Computed values

With DFT (PBEsol), we obtain for O-site N (N_O) (next to 2 Ge and 1 Ti) in TiGeO4 in Pmc21 (1/16 substitution) a lattice constant a of 3.654 Å, a lattice constant b of 8.657 Å, a lattice constant c of 5.130 Å, a mean distance from the doped site to its 3 nearest neighbours of 1.970 Å and a change in volume per atom of 0.785 %.